Calculated properties

Compound & Symmetry & System & Functional & Remark & Result \\
\hline
Zn2SeTe & Cm & neutral Li interstitial, 36-atom cell, from the pure elements & r2SCAN & doubtful: it includes the strain energy of another functional's geometry & formation energy 0.47 eV \\
Cs2NiBr5 & I4mm & (100) surface, 7.5 Å film & HSE06 & - & net magnetic moment μ 0.12 μ_B/atom \\
MoCo3Si5 & No. 119 & - & LDA & - & density of states within about 0.4 eV of the Fermi energy 0.306 states/eV per atom \\
Pb5Se2Te3 & R-3m & (11-20) surface, 8.9 Å film & LDA & - & ionization potential 4.98 eV \\